First-principles data

With transition-state theory on rev-vdW-DF2//r2SCAN+rVV10, we obtain for the reaction O-H* + MoCl5 → O-MoCl4* + HCl at a full inhibitor layer of aniline (bound by aniline + OH* → C6H6N* + H2O; 4.2 per nm²), less one molecule per cell, on amorphous HfO2 with 6.7×10¹⁴ OH/cm² (A = 1.19 nm², P = 10 Pa) (remark: not checked against measurements; its electronic state is in doubt; one patch of a glass that a learned potential made; other bonds change too; with estimated vibrations) a log10 of the reverse rate constant in s⁻¹ at 400 °C of 9.8.
With transition-state theory on HSE06-D3(BJ)//r2SCAN+rVV10, we obtain for the reaction O-H* + Mo(NtBu)2(NMe2)2 → O-Mo(NtBu)2(NMe2)* + HNMe2 (Mo(NtBu)2(NMe2)2 = bis(tert-butylimido)bis(dimethylamido)molybdenum) at a full inhibitor layer of (dimethylamino)trimethylsilane (bound by SiMe3(NMe2) + H* → SiC3H9* + C2H7N; 2.7 per nm²), less one molecule per cell, on amorphous Al2O3 with 7.2 OH per nm² (1.11 nm² cell, gas at 10 Pa) (remark: not checked against measurements; a surface atom is drawn up, over an unknown barrier; from a constrained structure, not a true saddle; one patch of a glass that a learned potential made; the slab has a lower form; the true top may be higher; with estimated vibrations) a log10 of the reverse rate constant in s⁻¹ at 250 °C of 8.4.
Calculations on the reaction [C2H3O2]* + Mo(PhEt)2 → [C2H3O2]Mo(PhEt)* + PhEt (Mo(PhEt)2 = bis(ethylbenzene)molybdenum) at a full inhibitor layer of acetic acid (bound by AcOH + NH2* → C2H3O2* + NH3; 4.3 per nm²) on a-Si3N4 with an areal density of 4.3 per nm² for NH2 and 4.3 per nm² for NH (A = 1.16 nm², P = 10 Pa) with transition-state theory on optB88-vdW//r2SCAN+rVV10 (remark: not checked against measurements; from a constrained structure, not a true saddle; its edge-sharing tetrahedra may be unusually reactive; one patch of a glass that a learned potential made; the slab has a lower form; the top may be a constrained point on the way into the layer; with estimated vibrations) yield a log10 of the reverse rate constant in s⁻¹ at 250 °C of 5.6 and a log10 of the probability of reaction per gas-surface collision at 250 °C of -19.1.
Calculations on the reaction MoO2Br2 → MoO2Br2* (between the inhibitors) at a full inhibitor layer of aniline (bound by aniline → C6H6N* + ½ H2; 4.5 per nm²) on bare TiN(100) surface (A = 1.78 nm², P = 10 Pa) with transition-state theory on rev-vdW-DF2//r2SCAN+rVV10 (remark: not checked against measurements; from a constrained structure, not a true saddle; the top may be a constrained point on the way into the layer; with estimated vibrations) yield a log10 of the reverse rate constant in s⁻¹ at 400 °C of -6.3 and a log10 of the probability of reaction per gas-surface collision at 400 °C of -11.0.
With transition-state theory on r2SCAN+rVV10, we obtain for the reaction MoCl5 → MoCl5* (between the inhibitors) at a full inhibitor layer of hexanethiol (bound by HexSH → C6H13S* + ½ H2; 6.1 per nm²), less one molecule per cell, on pristine W(110) (A = 1.48 nm², P = 10 Pa) (remark: not checked against measurements; each molecule is taken to wait as the bound ion; from a constrained structure, not a true saddle; the inhibitors move aside, over an unknown barrier; the reference layer relaxed to a lower form; the top may be a constrained point on the way into the layer; with estimated vibrations) a log10 of the reverse rate constant in s⁻¹ at 400 °C of -10.4 and a log10 of the probability of reaction per gas-surface collision at 400 °C of -0.8.
Calculations on the reaction Mo(CO)6 → Mo(CO)5* + CO* at a full inhibitor layer of butanethiol (bound by BuSH → C4H9S* + ½ H2; 5.9 per nm²), less one molecule per cell, on bare Mo(110) (1.54 nm² cell, gas at 10 Pa) with transition-state theory on rev-vdW-DF2//r2SCAN+rVV10 (remark: not checked against measurements; a higher saddle may lie on the way; from a constrained structure, not a true saddle; the inhibitors move aside, over an unknown barrier; with estimated vibrations) yield a log10 of the reverse rate constant in s⁻¹ at 250 °C of 11.2 and a log10(r_fwd / s⁻¹) per site at 250 °C, reverse reaction neglected of 4.2.
With transition-state theory on r2SCAN+rVV10, we obtain for the reaction [C4H8S]H* + RuO4 → [C4H8S]ORuO2(OH)* at a full inhibitor layer of butanethiol (bound by BuSH → C4H9S* + ½ H2; 5.7 per nm²) on pristine Ru(0001) (A = 1.57 nm², P = 10 Pa) (remark: not checked against measurements; each molecule is taken to wait as the bound ion; with estimated vibrations) a log10 of the reverse rate constant in s⁻¹ at 250 °C of -6.0 and a log10 of the probability of reaction per gas-surface collision at 250 °C of -6.1.
With transition-state theory on ωB97M-V//r2SCAN+rVV10, we obtain for the reaction N-H* + GeCl4 → N-GeCl3* + HCl on amorphous Si2N2O with 1.7 NH2, 3.4 OH and 3.4 NH per nm² (1.18 nm² cell, gas at 10 Pa) (remark: r2SCAN+rVV10 missed its lab check on sticking probabilities; its edge-sharing tetrahedra may be unusually reactive; one patch of a glass that a learned potential made; the slab has a lower form) a log10 of the reverse rate constant in s⁻¹ at 250 °C of 6.1 and a log10 of the probability of reaction per gas-surface collision at 250 °C of -6.3.
With transition-state theory on r2SCAN+rVV10, we obtain for the reaction Hf(NMe2)4 → C8H23HfN4* + H* (by C-H scission; Hf(NMe2)4 = tetrakis(dimethylamido)hafnium) at a full inhibitor layer of thiophene (bound by thiophene → C4H3S* + ½ H2; 4.7 per nm²), less one molecule per cell, on bare Cu(111) (1.48 nm² cell, gas at 10 Pa) (remark: not checked against measurements; a product has no bond to the surface, and might desorb; with estimated vibrations) a log10 of the reverse rate constant in s⁻¹ at 250 °C of 9.8.
With transition-state theory on optB88-vdW//r2SCAN+rVV10, we obtain for the reaction O-H* + Ru(PhEt)(Et-chd) → O-Ru(PhEt)(Et-chd·H)* (Ru(PhEt)(Et-chd) = (1-ethyl-1,4-cyclohexadiene)(ethylbenzene)ruthenium) at a full inhibitor layer of acetic acid (bound by AcOH + OH* → C2H3O2* + H2O; 3.4 per nm²), less one molecule per cell, on amorphous SiO2 with 4.1 OH per nm² (1.45 nm² cell, gas at 10 Pa) (remark: not checked against measurements; a spectator ligand has slipped on or left its metal; an unconfirmed saddle; one patch of a glass that a learned potential made; the slab has a lower form; with estimated vibrations) a log10 of the reverse rate constant in s⁻¹ at 250 °C of 6.6.